Simulation summary

compound; space group; case; theory; remark; DOS within ~0.2 eV of E_F [states/eV per atom]; energy difference ΔE with respect to the unstrained lattice [meV/atom]; uniaxial stress σ (positive in tension) [GPa]
BaPtBiO6; P312; +1% strain applied along the [11-20] axis; hybrid DFT (HSE06); doubtful: the cells may differ in a second way, such as a distortion that only some of them made, so their differences needn't come from the stated change; 0.497; -3.044; 1.419